Compound & Case & Method & Result \\
\hline
[ZrF(OH)(H2O)6]2+ in water & dodecahedral ligand environment, total spin 0 & ωB97M-V/SMD//B3LYP-D4 with no outer waters & intrinsic atomic orbital charge on Zr 1.81 e; intrinsic atomic orbital charge on the F ligand -0.56 e; mean intrinsic atomic orbital charge per water ligand 0.19 e; intrinsic atomic orbital charge on the hydroxide ligand -0.42 e; intrinsic atomic orbital charge on the most positive H 0.444 e \\
aqueous [ZrF2(H2O)6]²⁺ & dodecahedral, singlet & ωB97M-V/SMD//B3LYP-D4 with no outer waters & intrinsic atomic orbital charge on Zr 1.87 e; mean intrinsic atomic orbital charge per F ligand -0.54 e; mean intrinsic atomic orbital charge per water ligand 0.20 e; intrinsic atomic orbital charge on the most positive H 0.447 e \\
[ZrCl3(H2O)4]+ in water & PBPY-7, singlet & ωB97M-V/SMD//B3LYP-D4 with no outer waters & intrinsic atomic orbital charge on Zr 1.46 e; mean intrinsic atomic orbital charge per Cl ligand -0.46 e; mean intrinsic atomic orbital charge per water ligand 0.23 e; intrinsic atomic orbital charge on the most positive H 0.453 e \\